{"compound": "gas-phase DEA channel Rh(SiH3)(CO)2 + e⁻ → Rh(SiH3)(CO)⁻ + CO", "method": "PBE0-D3(BJ)//ωB97X-D3(BJ)", "remark": "not checked against measurements", "thermodynamic threshold energy at 0 K [eV]": 0.26}
{"compound": "anatase TiO2 with 2 Sc for Ti and 2 F for O in 8 formula units", "system": "lowest arrangement found, stress-free, space group C2/m, the ideal anatase cell's axes a ≤ b, single domain at 0 K and fixed strain", "method": "DFT (PBEsol)", "remark": "the same calculation in r2SCAN+rVV10 missed its lab check", "average static permittivity ⟨ε_s⟩": 34.0, "total (electronic + ionic) dielectric constant along a": 40.0, "total (electronic + ionic) dielectric constant along b": 43.8, "static dielectric constant along c": 18.1}
{"compound": "F in place of one Ni atom in the top plane of the ferromagnetic Ni(111) surface", "system": "F relaxes off the site", "method": "rev-vdW-DF2", "height h of F above the top atoms of the bare surface [angstrom]": 1.38, "displacement Δr of F from its nominal lattice site [angstrom]": 2.10, "shortest F–Ni distance [angstrom]": 1.92, "atoms-in-molecules (AIM) charge of fluorine [e]": -0.64, "change in the slab's magnetic moment [μB]": -0.2, "maximal displacement magnitude among host atoms [angstrom]": 0.07}
{"compound": "Σ5 (210)[001] symmetric tilt grain boundary in fluorite CoSi2", "method": "LDA + Landauer transport", "remark": "the same calculation in r2SCAN missed its lab check on pure metals' clean boundaries; a lower structure may exist; its magnetic state is unsure", "spin-up specific resistance [fΩ m²]": 9.51, "spin-down resistance-area product [fΩ m²]": 9.51}
{"compound": "amorphous InGaZnO4 of low density (5.53 g/cm³)", "system": "H atom (of a hydroxyl; nearest O at 0.973 and 1.94 Å; its O has Ga at 1.91 Å (which has 5 O), In at 2.18 Å (5 O)) at interstitial H (charge -1; as a hydroxyl; nearest metals Ga at 2.4 Å, In at 2.8 Å, In at 2.8 Å, Ga at 2.9 Å and Zn at 2.9 Å)", "method": "HSE06 on r2SCAN geometries", "remark": "such values missed their lab check, which had only other elements; a learned potential made the glass; it may ionize in a larger cell; metals trap two of the electrons, and in HSE06 such forms are almost never as stable as charge +1; includes a lasting rearrangement of the glass", "²H QCC (C_Q) [MHz]": 0.272, "η_Q": 0.04}
{"compound": "zinc-blende ZnTe", "system": "indium-on-zinc substitution, in the growth that favours it most, with chemical potentials relative to the elements of 0 eV for In and -0.19 eV for Zn", "method": "r2SCAN+rVV10 with HSE06 band edges", "remark": "not checked against measurements", "formation energy at the VBM for charge state +1 [eV]": -0.65, "formation energy at the VBM for charge state -1 [eV]": 3.15}
{"compound": "(10-10) face of GaN with one F adsorbed on each topmost Ga site and one H on each topmost N site", "system": "etch step *NH + HCl(g) → Cl (on 1 Ga) + *NH-H (HCl splitting its H-Cl bond), 0.99 nm² cell", "method": "r2SCAN+rVV10", "pre-reaction highest occupied energy level of the slab with respect to vacuum [eV]": -8.09, "lowest unoccupied orbital energy of the initial slab on the absolute vacuum scale [eV]": -5.20, "Δμ_⊥ per cell (initial surface → TS, outward positive) [e Å]": -0.07}
{"compound": "interstitial O near the interfaces of the Si(110)/SiO2/HfO2 stack", "system": "0.7 Å into the amorphous SiO2 from interface 3, the second interface of SiO2 with HfO2, bonded to 1 Hf + 1 O at charge 0, bonded to 3 Hf at charge -2", "method": "r2SCAN meta-GGA", "remark": "one site in one model; a lower state of another sort isn't counted; the defect moves or rebonds away from this site; its depth differs with its charge; the same calculation in HSE06 missed its lab check", "effective electron correlation energy, U_eff, of the defect in charge state -1 [eV]": -0.05}
{"compound": "gas-phase dissociative ionization e⁻ + InEt → In⁺ + C2H5 + 2 e⁻", "method": "ωB97M-V//ωB97X-D3(BJ)", "remark": "not checked against measurements", "thermodynamic threshold energy at 0 K [eV]": 7.69}
{"compound": "N2O on Si(100)-(2×1) with each dimer atom capped by a single H", "system": "coverage 0.85 per nm², intact", "method": "r2SCAN+rVV10", "remark": "at best metastable, as a reacted form is lower in r2SCAN+rVV10", "minimum non-bonding separation of adsorbate O from surface Si [angstrom]": 3.47, "largest N-O bond length change upon adsorption [angstrom]": 0.002, "largest N-N bond length change, adsorbed minus free molecule [angstrom]": -0.001}
{"compound": "aqueous conversion of [Fe(NH3)2(H2O)4]²⁺ (octahedral, quintet) to [Fe(NH3)2(H2O)3]²⁺ (trigonal bipyramidal, quintet)", "system": "balanced by liquid water", "method": "r2SCAN-D4/SMD//B3LYP-D4 with no outer waters", "remark": "not checked against measurements", "standard Gibbs free energy change at 25 °C [kJ/mol]": 8.7}
{"compound": "decomposition of surface-bound CH3C(CH)OH to surface-bound CH3C(C)OH and hydrogen adatom on Ir(111)", "method": "r2SCAN+rVV10//rev-vdW-DF2", "remark": "not checked against measurements", "reaction energy with each species adsorbed separately [eV]": -0.58}
{"compound": "ZrRhP", "space_group": "Pnma", "system": "r2SCAN structure, axes b < a < c", "method": "HSE06 + Boltzmann transport with a constant relaxation time", "remark": "the same calculation in r2SCAN missed its lab check on Hall coefficients for a constant mean free path; its Fermi surface is small, so slight doping could change this greatly; this method found a gap on its coarse mesh, which may be false; the mean Hall coefficient's sign depends on the scattering that is assumed", "295 K ordinary Hall coeff. (low field, B along a, − for electrons, + for holes) [×10⁻¹⁰ m³/C]": -91.3, "low-field Hall coefficient R_0 for H ∥ b at T = 295 K [×10⁻¹⁰ m³/C]": -114, "295 K low-field ordinary Hall coefficient (B along c, electrons negative, holes positive) [×10⁻¹⁰ m³/C]": 125, "ordinary R_H at 295 K (low-field limit, directional average, negative if electron-like) [×10⁻¹⁰ m³/C]": -26.6}
{"compound": "N-for-O substitution in a monoclinic HfO2(010) stack with Mo(110) electrodes on both sides", "system": "1.4 Å from the electrode's outer plane at interface 1, at a site bonded to 2 Hf + 2 Mo, 9.4×10¹³ per cm²", "method": "DFT (PBEsol)", "remark": "one site in one model; only its sign was checked against measurements", "ΔΦ_B,n (> 0 when the effective work function increases) [eV]": 0.07}
{"compound": "reaction MoCp(CO)2(NO)* → Mo(CO)2(NO)* + (Cp)* on Mo(110) precovered with 4.6 H per nm²", "system": "1.75 nm² cell", "method": "rev-vdW-DF2", "remark": "this method missed its lab check on clean surfaces' barriers; DFT didn't follow the whole path; the clean surface's value is doubtful", "ΔΔE_TS (covered − clean, each vs. gas phase) [eV]": 0.12}
{"compound": "binding of neutral C9H7NO to [Ti(OH)4(H2O)2] in water yielding [Ti(C9H6NO)(OH)3(H2O)] and 2 H2O", "system": "ligand, in any protonation state: 8-hydroxyquinolinate", "method": "ωB97M-V/SMD//B3LYP-D4 with no outer waters", "remark": "not checked against measurements, and ωB97M-V/SMD's mean absolute error on binding constants is 8.1 log units", "log10 equilibrium constant (25 °C)": 9.0, "standard reaction Gibbs energy at 25 °C [kJ/mol]": -51.2}
{"compound": "polar orthorhombic (Pca21) ZrO2 with Mg on 3.12% of the cation sites and W on 3.12% of the cation sites", "system": "stress-free, one quasi-random Zr30MgWO64 cell, single domain, axis 1 the long one and 3 along the polarization as counted from fluorite", "method": "DFT (PBEsol)", "remark": "not checked against measurements", "stiffness coefficient C11 [GPa]": 340, "stiffness coefficient C22 [GPa]": 363, "stiffness coefficient C33 [GPa]": 354, "stiffness coefficient C23 [GPa]": 120, "stiffness coefficient C13 [GPa]": 102, "stiffness coefficient C12 [GPa]": 133}
{"compound": "reaction Ru(EtCp)(dmpd)* → Ru(dmpd)* + (EtCp)* on Ru(0001) precovered with 1.3 (EtCp) per nm²", "system": "1.59 nm² cell, dmpd: 2,4-dimethylpentadienyl", "method": "optB88-vdW//rev-vdW-DF2", "remark": "the same calculation in rev-vdW-DF2 missed its lab check on clean surfaces' barriers; any barrier to entering the layer is left out; DFT didn't follow the whole path; the saddle is mainly another motion than the bond's breaking", "transition-state energy relative to the gas-phase reactant [eV]": -0.11}
{"compound": "clean Si0.5Ge0.5(001)-2×1", "system": "band of the Si-Si stretch of SiH3 bonded to Si (mixed with the motion of the slab's own bonds; one mode per cell) at the reacting site after the step SiH4(g) → SiH3* + H* (at the two atoms of one dimer (bare Si and bare Si)), 2.5 nm² cell", "method": "rev-vdW-DF2", "remark": "the product may have lower forms", "d_avg of the bonds involved in the stretching mode [angstrom]": 2.343}
{"compound": "ZnS", "space_group": "F-43m", "system": "(111) surface, 18.7 Å slab, with a stepped cut in a cell of 7.63 × 7.63 Å at 60°", "method": "r2SCAN meta-GGA", "remark": "may depend on the slab's thickness; on a k-mesh that may miss the band edges", "theoretical energy gap of the slab with surface states taken into account [eV]": 1.79}
{"compound": "decomposition of surface-bound SiClCH3 to surface-bound SiCH3 and chlorine adatom on Cu(111)", "method": "rev-vdW-DF2", "transition-state Si–Cl bond length for the bond being broken [angstrom]": 2.73, "modulus of the imaginary harmonic frequency of the transition structure on a rigid slab [1/cm]": 111, "net Bader charge of the adsorbate at the transition state [e]": -0.05, "ΔE_ZPE‡ for the forward reaction [eV]": -0.01}
{"compound": "W(110) clean surface", "system": "reaction aniline → NHPh* + H* (dissociative adsorption), 1.13 nm² cell", "method": "r2SCAN+rVV10", "TS bond length of the H–N bond that is cleaved [angstrom]": 1.38, "lower-bound estimate of the transition structure's imaginary frequency [1/cm]": 1382}
{"compound": "NbSi2 (niobium disilicide)", "space_group": "P6422", "system": "(0001) slab", "method": "RPBE//rev-vdW-DF2", "remark": "not checked against measurements", "E_surf [J m-2]": 2.09}
{"compound": "gaseous ZnMe2(thf)", "system": "thf: tetrahydrofuran", "method": "PBE0-D3(BJ)", "μ [D]": 3.10, "energy of the highest occupied molecular orbital [eV]": -6.68, "theoretical ΔE_HOMO-LUMO [eV]": 6.35, "zero-point vibrational energy [kJ/mol]": 497.2, "standard molar entropy at 298 K [J/(mol K)]": 456, "harmonic wavenumber of the strongest infrared band [1/cm]": 703}
{"compound": "product complex (PC) for the ligand exchange ZrF4(g) + Al(CH3)2Cl(g) → ZrClF3(g) + Al(CH3)2F(g)", "system": "singlet", "method": "r2SCAN-D4//ωB97X-D3(BJ)", "remark": "not checked against measurements", "H_rel (298 K, separated reactants as zero) [kJ/mol]": -143.9}
{"compound": "single O-for-Si substitution in the terminating Si plane of Mo3Si(110)", "system": "O relaxes off the site", "method": "rev-vdW-DF2", "remark": "this method missed its lab check on pure metals", "substitution energy of O for Si (O referenced to gas-phase H2O minus H2, Si to solid Si) [eV]": 1.35, "segregation energy relative to the equivalent site 3.2 Å below the surface (negative if this site is favored) [eV]": -2.43}
{"compound": "amorphous SiO2 with 4.1 OH per nm²", "system": "reaction O-H* + HfI4 → O-HfI3* + HI at a full inhibitor layer of butylphosphonic acid (bound by BuPO3H2 + OH* → PC4H10O3* + H2O; 3.4 per nm²), 1.45 nm² cell", "method": "rev-vdW-DF2//r2SCAN+rVV10", "remark": "not checked against measurements; an unconfirmed saddle; one patch of a glass that a learned potential made; the slab has a lower form", "TS energy relative to separated reactants [eV]": 1.39, "reaction barrier from the adsorbed state [eV]": 2.61, "change in transition-state energy due to the inhibitor (inhibited − uninhibited, most favorable site on each) [eV]": 1.97}
{"compound": "β-Si3N4 (0001) facet functionalized with NH2 at 6.0/nm² and NH at 6.0/nm²", "system": "N atom (in C10H24N3W; bonded to 2 C and W) of the adsorbed product of the step N-H* + W(NtBu)2(NMe2)2 → N-W(NtBu)2(NMe2)* + HNMe2, coverage 0.67 per nm²", "method": "r2SCAN ΔSCF on r2SCAN+rVV10 geometries", "remark": "its lab check passed, but had no case like this; the product may have lower forms", "N 1s core ionization energy (relative to the vacuum level of the surface with no adsorbate, calibrated using one experimental peak) [eV]": 402.55, "N 1s relative binding energy (substrate line set to zero) [eV]": 2.13, "N 1s XPS shift due to initial-state effects, measured from the substrate's own peak [eV]": 2.02, "relaxation contribution to the N 1s chemical shift with respect to the substrate peak [eV]": 0.11}
{"compound": "CH4(ads) on NiAl(110) with Al/Ni termination", "method": "rev-vdW-DF2", "C–H bond length in the adsorbate [angstrom]": 1.10}
{"compound": "gaseous SnCl(NH2)3⁺", "system": "doublet, cation of: triamidochlorotin", "method": "ωB97X-D3(BJ)", "lowest Hirshfeld spin population (N_α − N_β) of one amido ligand": 0.00, "maximum integrated Hirshfeld spin density on one amido group": 0.95}
{"compound": "ZrO2 in the tetragonal P42/nmc structure with Ca replacing 6.25% of the cations, charge-balanced by vacancies on 3.12% of the O sites", "system": "stress-free, one quasi-random Zr30Ca2O62 cell", "method": "r2SCAN+rVV10", "crystal density [g/cm^3]": 5.857}
{"compound": "gaseous WCl2(OH)⁻", "system": "triplet, anion of: dichloro(hydroxo)tungsten", "method": "B2GP-PLYP-D3(BJ)//ωB97X-D3(BJ)", "remark": "the singlet is spin-contaminated, so the true gap is probably about twice this; a ground state's spin is unsure", "E(singlet) − E(triplet) [eV]": 0.39}